DFT results

- clean (110) surface of tungsten, triisobutylaluminium adsorbed on a full inhibitor layer of aniline (bound by aniline → C6H6N* + ½ H2; 2.7 per nm²), surface cell area 1.48 nm², p = 10 Pa: transition-state theory on rev-vdW-DF2//r²SCAN+rVV10 (remark: not checked against measurements; with estimated vibrations) log10 θ<sub>mol</sub>,eq (fractional, non-reactive) at 250 °C -4.2
- methylated a-SiO<sub>2</sub> representing SiOCH, with surface densities of 2.8 nm⁻² for Si-CH<sub>3</sub> and 1.4 nm⁻² for OH, reaction O-H* + Co(iPr-amd)2 → O-Co(iPr-amd)* + HiPr-amd (Co(iPr-amd)2 = bis(N,N'-diisopropylacetamidinato)cobalt) at a full inhibitor layer of (dimethylamino)trimethylsilane (bound by SiMe3(NMe2) + H* → SiC3H9* + C2H7N; 0.7 per nm²), surface cell area 1.45 nm², p = 10 Pa: transition-state theory on ωB97M-V//r²SCAN+rVV10 (remark: not checked against measurements; from a constrained structure, not a true saddle; one patch of a glass that a learned potential made; the slab may have a lower form; with estimated vibrations) Arrhenius activation energy E<sub>a</sub> with the adsorbed state as initial state, T = 250 °C 0.33 eV, log10 of the rate constant from the adsorbed state in s⁻¹ at 250 °C 8.3, log10 of the fraction of impinging molecules that react at 250 °C -5.1
- bare Mo(110), reaction InCp → C5H4In* + H* (by C-H scission; InCp = (cyclopentadienyl)indium) at a full inhibitor layer of butanethiol (bound by BuSH → C4H9S* + ½ H2; 5.9 per nm²), 1.54 nm² cell: r²SCAN+rVV10 (remark: the inhibitors move aside, over an unknown barrier) Bader partial charge on the reacting Mo atom in the transition-state structure 0.25 e, Bader partial charge on the reacting C atom in the transition-state structure -0.46 e, Bader partial charge on the reacting H atom in the transition-state structure -0.14 e
- bare Cu(111), reaction HfCp(OMe)3 → Hf(C5H5)(OMe)2* + OMe* (HfCp(OMe)3 = (cyclopentadienyl)trimethoxohafnium) at a full inhibitor layer of butanethiol (bound by BuSH → C4H9S* + ½ H2; 6.1 per nm²), less one molecule per cell,, 1.48 nm² cell: r²SCAN+rVV10 (remark: not checked against measurements; the inhibitors move aside, over an unknown barrier) energy of the transition state with respect to the separated reactants 1.93 eV, activation barrier relative to the adsorbed state 2.76 eV, TS energy on the inhibited surface relative to that on the uninhibited surface, each at its best site 2.68 eV
- clean (0001) surface of ruthenium, reaction Ru(EtCp)2 → C14H17Ru* + H* (by C-H scission; Ru(EtCp)2 = bis(ethylcyclopentadienyl)ruthenium) at a full inhibitor layer of phenol (bound by phenol → C6H5O* + ½ H2; 2.5 per nm²), less one molecule per cell,, surface cell area 1.57 nm²: r²SCAN+rVV10 (remark: an unconfirmed saddle) Bader partial charge on the reacting Ru atom in the transition-state structure 0.06 e, Bader partial charge on the reacting C atom in the transition-state structure -0.32 e, Bader partial charge on the reacting H atom in the transition-state structure -0.01 e
- clean (111) surface of platinum, reaction MoO2(acac)2 → MoO2(acac)* + acac* (MoO2(acac)2 = bis(acetylacetonato)dioxomolybdenum), surface cell area 1.67 nm²: RPBE//r²SCAN+rVV10 (remark: r2SCAN+rVV10 missed its lab check on barriers; a lower path may exist; a structure isn't fully relaxed; the saddle covers only part of the step) activation barrier relative to the adsorbed state 0.70 eV
- amorphous HfO<sub>2</sub> with 6.7 OH per 100 Å² of surface, GaCl3 adsorbed, surface cell area 1.19 nm²: ωB97M-V//r²SCAN+rVV10 (remark: not checked against measurements; includes a surface proton's move; one patch of a glass that a learned potential made) E<sub>ads</sub> of the molecule (negative = bound) -2.32 eV
- a-Si<sub>3</sub>N<sub>4</sub> with 4.3 NH<sub>2</sub>/nm² and 4.3 NH/nm², reaction [C6H5O]* + MoCl5 → Cl* + [C6H5O]MoCl4 at a full inhibitor layer of phenol (bound by phenol → C6H5O* + H*; 1.7 per nm²), less one molecule per cell,, surface cell area 1.16 nm²: rev-vdW-DF2//r²SCAN+rVV10 (remark: not checked against measurements; from a constrained structure, not a true saddle; its edge-sharing tetrahedra may be unusually reactive; its electronic state is in doubt; one patch of a glass that a learned potential made; the slab has a lower form) activation barrier relative to the adsorbed state 2.21 eV
- bare Rh(111), bis(ethylcyclopentadienyl)ruthenium adsorbed on a full inhibitor layer of aniline (bound by aniline → C6H6N* + ½ H2; 3.0 per nm²), less one molecule per cell,, 0.99 nm² cell, gas at 10 Pa: transition-state theory on optB88-vdW//r²SCAN+rVV10 (remark: not checked against measurements; its electronic state is in doubt; r2SCAN+rVV10's magnetism here may be an artefact; with estimated vibrations) log10 θ<sub>mol</sub>,eq (fractional, non-reactive) at 250 °C -3.4
- Ru(0001) surface covered by disordered RuO<sub>2</sub> with 3.8 OH/nm² (Ru native-oxide model), MoCl5 adsorbed on a full inhibitor layer of butanethiol (bound by BuSH + OH* → C4H9S* + H2O; 3.8 per nm²), surface cell area 1.57 nm², p = 10 Pa: transition-state theory on r²SCAN+rVV10 (remark: not checked against measurements; one patch of a glass that a learned potential made; the adsorbed precursor is ionized, so this holds only at about one per cell; with estimated vibrations) log10 θ<sub>mol</sub>,eq (fractional, non-reactive) at 400 °C -4.1
- clean TiN(100) surface, reaction [C4H9S]* + Y(MeCp)3 → MeCp* + [C4H9S]Y(MeCp)2 (Y(MeCp)3 = tris(methylcyclopentadienyl)yttrium) at a full inhibitor layer of butanethiol (bound by BuSH → C4H9S* + ½ H2; 5.6 per nm²), less one molecule per cell,, surface cell area 1.78 nm², p = 10 Pa: transition-state theory on optB88-vdW//r²SCAN+rVV10 (remark: not checked against measurements; from a constrained structure, not a true saddle; its electronic state is in doubt; the final products' energy is unknown; the reference layer relaxed to a lower form; with estimated vibrations) log10 of the net turnover frequency in s⁻¹ at 150 °C, neglecting competing reactions -45.7, log10 of the net turnover frequency in s⁻¹ at 250 °C, neglecting competing reactions -37.4, log10 of the net turnover frequency in s⁻¹ at 350 °C, neglecting competing reactions -31.8
- H-capped silicon (100)-(2×1) surface, one H on each atom of the dimers, reaction MoO2(acac)2 → MoC10H14O5* + O* (MoO2(acac)2 = bis(acetylacetonato)dioxomolybdenum), surface cell area 2.36 nm², p = 10 Pa: transition-state theory on HSE06-D3(BJ)//r²SCAN+rVV10 (remark: r2SCAN+rVV10 missed its lab check on sticking probabilities) Arrhenius activation energy E<sub>a</sub> with the adsorbed state as initial state, T = 250 °C 0.75 eV, log10 of the rate constant from the adsorbed state in s⁻¹ at 250 °C 4.2, log10 of the site-normalised forward rate (s⁻¹) at 250 °C, reverse step neglected -0.7
- hydroxylated rutile SnO2(110), with 4.7 terminal OH and 4.7 bridging OH per nm², (cyclopentadienyl)tris(dimethylamido)hafnium adsorbed, 1.29 nm² cell: r²SCAN+rVV10 (remark: an electron probably moves on adsorption; sensitive to the slab's thickness) Δμ<sub>z</sub> of the cell on adsorption, with z along the outward normal and positive meaning positive end outward 0.38 e Å, ZPE correction to the adsorption energy 0.03 eV, harmonic ΔS of adsorption at 250 °C and 1 bar -214 J/(mol K)
- model native oxide of Mo: a-MoO<sub>3</sub>, 4.1 OH nm⁻², tricarbonyl(trimethylenemethane)ruthenium adsorbed on a full inhibitor layer of pyridine (bound by pyridine → C5H4N* + H*; 2.0 per nm²), less one molecule per cell,, surface cell area 1.46 nm²: r²SCAN+rVV10 (remark: not checked against measurements; one patch of a glass that a learned potential made) E<sub>ads</sub> of the molecule (negative = bound) -0.80 eV